Compound & Symmetry & Theory & Net moment [μB/atom] \\
\hline
In2MoN4 & Fd-3m & r2SCAN+rVV10 & 0.0 \\
TiGeVO$_{6}$ & P4$_{2}$nm, no. 102 & r2SCAN+U & 0.0 \\
BaBi$_{7}$O & P$\bar{3}$m1, no. 164 & r2SCAN & 0.0 \\
CdI & R$\bar{3}$m, no. 166 & HSEsol & 0.0 \\
Tl$_{2}$In$_{2}$Ga$_{2}$Te$_{9}$ & P$\bar{4}$, no. 81 & r2SCAN+rVV10 & 0.0 \\
HfRuSi & P$\bar{6}$2m, no. 189 & r2SCAN & 0.0 \\
NaN$_{3}$ (sodium azide) & Pnnm, no. 58 & r2SCAN & 0.0 \\
Na2HfF6 & P-62m & r2SCAN & 0.0 \\